{"compound": "OSG (SiCOH) with one methyl group per three Si atoms (modeled as Si30C10O55H30)", "system": "reaction Si-O + HCl → Si-Cl + H-O of one molecule with one Si-O bond, representative scissile bond of 1.62 Å, attacked Si center 4-fold coordinated by O, departing O 2-fold by Si with a bond angle of 132°", "method": "PBE0-D3(BJ) on r2SCAN+rVV10 geometries", "remark": "not checked against measurements; the glass is a bond-switching model", "energy of the unreacted molecule adjacent to the bond vs. the isolated molecule and guest-free glass [eV]": -0.35}
{"compound": "organosilicate glass (SiCOH) with two methyl groups to three Si (modelled as Si27C18O45H54)", "system": "reaction Si-CH3 + HCl → Si-Cl + CH4 of one molecule with one Si-CH3 bond, at one 1.83 Å bond picked for a low transition state, with the attacked Si bonded to 3 O and 1 C, and the leaving C to 3 H and 1 Si at angles of 111°, 111° and 111° to the bond", "method": "r2SCAN+rVV10", "remark": "not checked against measurements; the glass is a bond-switching model", "energy of the unreacted molecule adjacent to the bond vs. the isolated molecule and guest-free glass [eV]": -0.22}
{"compound": "phosphosilicate glass (PSG) with P:Si = 1:8 (Si32P4O74 model)", "system": "reaction Si-O + NH3 → Si-NH2 + H-O of one molecule with one Si-O bond, at one 1.63 Å bond picked for a low transition state and for a low product, with the attacked Si bonded to 4 O, and the leaving O to 1 P and 1 Si at an angle of 155° to the bond", "method": "PBE0-D3(BJ) on r2SCAN+rVV10 geometries", "remark": "not checked against measurements; the glass is a bond-switching model", "energy of the unreacted molecule adjacent to the bond vs. the isolated molecule and guest-free glass [eV]": -0.72}
{"compound": "non-crystalline SiO2", "system": "reaction Si-O + NH3 → Si-NH2 + H-O of one molecule with one Si-O bond, representative scissile bond of 1.63 Å, attacked Si center 4-fold coordinated by O, departing O 2-fold by Si with a bond angle of 125°", "method": "r2SCAN on r2SCAN+rVV10 geometries", "remark": "not checked against measurements; a learned potential made the glass", "energy of the unreacted molecule adjacent to the bond vs. the isolated molecule and guest-free glass [eV]": -0.07}
{"compound": "hydrogenated a-SiCN containing 39 atom % H (Si36N22C28H54 supercell)", "system": "reaction Si-C + H2 → Si-H + H-C of one molecule with one Si-C bond, one typical site, d(Si–C) = 1.85 Å, ∠Si–C–X = 106°, 110° and 116° to this bond, attacked Si coordination 1 H + 1 N + 2 C, leaving C coordination 1 H + 3 Si", "method": "r2SCAN on r2SCAN+rVV10 geometries", "remark": "not checked against measurements; the glass is a bond-switching model", "energy of the unreacted molecule adjacent to the bond vs. the isolated molecule and guest-free glass [eV]": -0.01}
{"compound": "non-crystalline Si2N2O", "system": "reaction Si-N + HBr → Si-Br + H-N of one molecule with one Si-N bond, one site selected as typical, initial bond length 1.75 Å, attacked Si linked to 2 O and 2 N, leaving-group N to 3 Si at 131° and 132° to the bond being broken", "method": "r2SCAN+rVV10", "remark": "not checked against measurements; a learned potential made the glass", "energy of the unreacted molecule adjacent to the bond vs. the isolated molecule and guest-free glass [eV]": 1.43}
{"compound": "organosilicate glass (SiCOH) with CH2 as a quarter of its bridges (modelled as Si32C16O48H32)", "system": "reaction Si-O + HF → Si-F + H-O of one molecule with one Si-O bond, at one 1.63 Å bond picked as typical, with the attacked Si bonded to 4 O, and the leaving O to 2 Si at an angle of 144° to the bond", "method": "r2SCAN on r2SCAN+rVV10 geometries", "remark": "not checked against measurements; the glass is a bond-switching model", "energy of the unreacted molecule adjacent to the bond vs. the isolated molecule and guest-free glass [eV]": -0.40}
{"compound": "carbon-doped oxide (SiCOH) with one CH3 per Si (amorphous Si22C22O33H66 model)", "system": "reaction Si-CH3 + H2 → Si-H + CH4 of one molecule with one Si-CH3 bond, single typical site: bond length 1.85 Å, Si under attack with 3 O and 1 C neighbors, departing C with 3 H and 1 Si neighbors and angles to the bond of 110°, 111° and 112°", "method": "rev-vdW-DF2 on r2SCAN+rVV10 geometries", "remark": "not checked against measurements; the glass is a bond-switching model", "energy of the unreacted molecule adjacent to the bond vs. the isolated molecule and guest-free glass [eV]": 0.03}
{"compound": "a-SiC:H (42 at.% H, Si40C44H60)", "system": "reaction Si-Si + HCl → Si-Cl + H-Si of one molecule with one Si-Si bond, one typical scissile bond of 2.39 Å, first coordination shell of the attacked Si: 1 H, 2 C, 1 Si, of the leaving Si: 2 C, 2 Si at 95°, 115° and 130° from the bond", "method": "PBE0-D3(BJ) on r2SCAN+rVV10 geometries", "remark": "not checked against measurements; the glass is a bond-switching model", "energy of the unreacted molecule adjacent to the bond vs. the isolated molecule and guest-free glass [eV]": 0.29}
{"compound": "H-containing amorphous SiBCN (8 at.% H, simulated as Si28B24N54C8H10)", "system": "reaction B-N + HF → B-F + H-N of one molecule with one B-N bond, at one representative 1.51 Å bond, attacked B coordinated to 2 N and 1 C, leaving N coordinated to 1 B and 2 Si at 124° and 140° to that bond", "method": "rev-vdW-DF2 on r2SCAN+rVV10 geometries", "remark": "not checked against measurements; the glass is a bond-switching model; this glass's gap and easiest reactions may be those of defects", "energy of the unreacted molecule adjacent to the bond vs. the isolated molecule and guest-free glass [eV]": 0.39}
{"compound": "amorphous SiOCN with 11% H (modelled as Si40O40N18C10H14)", "system": "reaction Si-O + HF → Si-F + H-O of one molecule with one Si-O bond, at one 1.62 Å bond picked as typical, with the attacked Si bonded to 3 O and 1 N, and the leaving O to 2 Si at an angle of 120° to the bond", "method": "PBE0-D3(BJ) on r2SCAN+rVV10 geometries", "remark": "not checked against measurements; the glass is a bond-switching model", "energy of the unreacted molecule adjacent to the bond vs. the isolated molecule and guest-free glass [eV]": -0.42}
{"compound": "hydrogenated silicon nitride glass (SiN:H, H atomic fraction 20%) represented by Si44N62H26", "system": "reaction Si-H + NH3 → Si-NH2 + H2 of one molecule with one Si-H bond, for one typical Si–H bond of length 1.46 Å, with Si bound to 1 H and 3 N and the departing H bound to 1 Si", "method": "r2SCAN on r2SCAN+rVV10 geometries", "remark": "not checked against measurements; the glass is a bond-switching model", "energy of the unreacted molecule adjacent to the bond vs. the isolated molecule and guest-free glass [eV]": -0.52}
{"compound": "amorphous Si40O70 (SiOₓ, x = 1.75)", "system": "reaction Si-O + NH3 → Si-NH2 + H-O of one molecule with one Si-O bond, single typical bond, r = 1.63 Å, nearest neighbors 3 O + 1 Si for the attacked Si and 2 Si for the leaving O, θ(Si–O–Si) = 144°", "method": "r2SCAN+rVV10", "remark": "not checked against measurements; the glass is a bond-switching model", "energy of the unreacted molecule adjacent to the bond vs. the isolated molecule and guest-free glass [eV]": -0.56}
{"compound": "Si28B6P4O75 model of BPSG with three B and two P for every 14 Si", "system": "reaction P-O + H2 → P-H + H-O of one molecule with one P-O bond, single site picked for low TS energy, d(P–O) = 1.58 Å, attacked P coordination 4 O, leaving O coordination 1 P + 1 Si, ∠P–O–Si = 122°", "method": "r2SCAN on r2SCAN+rVV10 geometries", "remark": "not checked against measurements; the glass is a bond-switching model", "energy of the unreacted molecule adjacent to the bond vs. the isolated molecule and guest-free glass [eV]": 0.03}
{"compound": "non-crystalline ZrSiO4", "system": "reaction Si-O + H2O → Si-OH + H-O of one molecule with one Si-O bond, local environment of one typical 1.67 Å bond: 4 O around the attacked Si, 1 Si and 2 Zr around the leaving O, whose remaining bonds make 126° and 129° with that bond", "method": "rev-vdW-DF2 on r2SCAN+rVV10 geometries", "remark": "not checked against measurements; a learned potential made the glass; other bonds change too; the search is unsure in glasses with a metal", "energy of the unreacted molecule adjacent to the bond vs. the isolated molecule and guest-free glass [eV]": -0.88}
{"compound": "fluorine-doped silicate glass (SiOF) with 7 at% F (Si36F8O68 supercell)", "system": "reaction Si-O + NH3 → Si-NH2 + H-O of one molecule with one Si-O bond, representative scissile bond of 1.62 Å, attacked Si center 4-fold coordinated by O, departing O 2-fold by Si with a bond angle of 141°", "method": "r2SCAN+rVV10", "remark": "not checked against measurements; the glass is a bond-switching model", "energy of the unreacted molecule adjacent to the bond vs. the isolated molecule and guest-free glass [eV]": -0.47}
{"compound": "non-crystalline GeO2", "system": "reaction Ge-O + HF → Ge-F + H-O of one molecule with one Ge-O bond, for cleavage of one 1.73 Å bond selected for a low transition-state energy, where the attacked Ge has 4 O neighbors and the departing O has 2 Ge neighbors, with an Ge–O–Ge angle of 130°", "method": "rev-vdW-DF2 on r2SCAN+rVV10 geometries", "remark": "not checked against measurements; a learned potential made the glass", "energy of the unreacted molecule adjacent to the bond vs. the isolated molecule and guest-free glass [eV]": -0.50}
{"compound": "non-crystalline Si4O5N2", "system": "reaction Si-N + HF → Si-F + H-N of one molecule with one Si-N bond, one site selected as typical, initial bond length 1.73 Å, attacked Si linked to 2 O and 2 N, leaving-group N to 3 Si at 131° and 131° to the bond being broken", "method": "rev-vdW-DF2 on r2SCAN+rVV10 geometries", "remark": "not checked against measurements; a learned potential made the glass", "energy of the unreacted molecule adjacent to the bond vs. the isolated molecule and guest-free glass [eV]": -0.43}
{"compound": "amorphous silicon oxycarbide with 9% C and no H (modelled as Si42C10O64)", "system": "reaction Si-C + H2 → Si-H + H-C of one molecule with one Si-C bond, at one 1.89 Å bond picked as typical, with the attacked Si bonded to 2 O and 2 C, and the leaving C to 4 Si at angles of 84°, 103° and 112° to the bond", "method": "r2SCAN on r2SCAN+rVV10 geometries", "remark": "not checked against measurements; the glass is a bond-switching model", "energy of the unreacted molecule adjacent to the bond vs. the isolated molecule and guest-free glass [eV]": 0.34}
{"compound": "SiN:H (Si-rich, amorphous, H content 13 at.%, model Si52N56H16)", "system": "reaction Si-N + NH3 → Si-NH2 + H-N of one molecule with one Si-N bond, at one 1.75 Å bond picked for a low transition state, with the attacked Si bonded to 3 N and 1 Si, and the leaving N to 1 H and 2 Si at angles of 109° and 123° to the bond", "method": "r2SCAN+rVV10", "remark": "not checked against measurements; the glass is a bond-switching model", "energy of the unreacted molecule adjacent to the bond vs. the isolated molecule and guest-free glass [eV]": -0.96}
{"compound": "non-crystalline MgSiO3", "system": "reaction Si-O + H2O → Si-OH + H-O of one molecule with one Si-O bond, representative scissile bond of 1.62 Å, attacked Si center 4-fold coordinated by O, departing O 2-fold by Si with a bond angle of 122°", "method": "r2SCAN+rVV10", "remark": "not checked against measurements; a learned potential made the glass; other bonds change too; the search is unsure in glasses with a metal", "energy of the unreacted molecule adjacent to the bond vs. the isolated molecule and guest-free glass [eV]": -0.91}